First-principles data

optB88-vdW//rev-vdW-DF2 run on Si₃H₈* splitting into SiH₃SiH₂* and SiH₃* on the (112) facet of tetragonal MoSi₂, Si-terminated, with 5.6 I per nm² preadsorbed, 1.24 nm² cell (remark: the same calculation in rev-vdW-DF2 missed its lab check on clean surfaces' barriers; the surface itself rearranges; the barrier may be far too high, as the path may not begin at the reactant's lowest pose; the layer rearranges into a higher form than its reference, and a lower one may exist; the search may have missed a lower arrangement of the layer; only an estimate, as no saddle converged) finished: forward activation barrier from the adsorbed reactant = 2.64 eV
optB88-vdW//rev-vdW-DF2 run on *RhO(CH₂CHCH₂) → *Rh(CH₂CHCH₂) + *O over Rh(100) (remark: the same calculation in rev-vdW-DF2 missed its lab check) finished: forward activation barrier from the adsorbed reactant = 0.18 eV
RPBE//rev-vdW-DF2 run on reaction Ni(CH2CHCH2)(Cp)* → Ni(CH2CHCH2)* + (Cp)* on Ni-terminated δ-Ni2Si(100) (axes b < a < c) (remark: an adsorbate's ring lies on the surface, and has nearly left its metal; the saddle has no imaginary mode on a rigid slab) finished: forward activation barrier from the adsorbed reactant = 0.19 eV
optB88-vdW//rev-vdW-DF2 run on the reaction HI* → H* + I* on Si-terminated tetragonal WSi2(112) precovered with 14.5 O per nm², 1.24 nm² cell (remark: the same calculation in rev-vdW-DF2 missed its lab check on clean surfaces' barriers; the surface itself rearranges; the layer has a lower arrangement that the search missed; the barrier may be too high, as the path starts above the reactants' lowest state; the layer rearranges into a higher form than its reference, and a lower one may exist; may include a further rebuilding of the surface) finished: forward activation barrier from the adsorbed reactant = 2.17 eV
optB88-vdW//rev-vdW-DF2 run on CH₃OH(ad) → CH₂OH(ad) + H(ad) on EtCp/Ru(101̄5) (EtCp precoverage 1.8 × 10¹⁴ cm⁻²), 1.69 nm² cell (remark: the same calculation in rev-vdW-DF2 missed its lab check on clean surfaces' barriers) finished: forward activation barrier from the adsorbed reactant = 0.64 eV, reverse barrier height, Eb,rev, from products at infinite separation on the surface = 0.91 eV
r2SCAN+rVV10//rev-vdW-DF2 run on Al(N(CH₃)₂)3* → Al(N(CH₃)₂)2* + N(CH₃)₂* on the Al-terminated (100) surface of RuAl with 5.0 Cl/nm² preadsorbed, 1.61 nm² cell (remark: the same calculation in rev-vdW-DF2 missed its lab check on clean surfaces' barriers; the layer rearranges into a higher form than its reference, and a lower one may exist) finished: forward activation barrier from the adsorbed reactant = 1.66 eV
RPBE//rev-vdW-DF2 run on reaction Ni(EtCp)2* → Ni(cyclo[C(CHCH3)CHCHCHCH])(EtCp)* + H* on Ni/Si-terminated NiSi(010) (axes b < a < c) (remark: may include a sideways shift of the top layer, which this method favours) finished: forward activation barrier from the adsorbed reactant = 0.87 eV, apparent activation energy relative to the gas-phase reactant = 0.15 eV
r2SCAN+rVV10//rev-vdW-DF2 run on N₂H₄(ads) → 2 NH₂(ads) on Ir(100) (remark: the same calculation in rev-vdW-DF2 missed its lab check) finished: forward activation barrier from the adsorbed reactant = 0.35 eV, apparent activation energy relative to the gas-phase reactant = -1.88 eV